Calculated properties

| Crystal | Space group | System | Theory | Result |
|---|---|---|---|---|
| SrLi2K2P2 | No. 166 | -3% equibiaxial strain in (0001) | r²SCAN | cell volume per atom 30.7 Å3/atom |
| Ni4PdIrGe4Si2 | No. 107 | +1.6% equibiaxial strain in (100) | SOGGA | theoretical E_gap 0.00 eV |
| ordered Sr3Al0.5Ga0.5O | No. 123 | P4/mmm configuration, 33% heteroatomic pairs | HSE06 | DOS within ~0.4 eV of EF 0.591 states/eV per atom |
| PbZnCdMgS4 | No. 82 | - | PBEsol | electron effective mass m* 0.54 mₑ |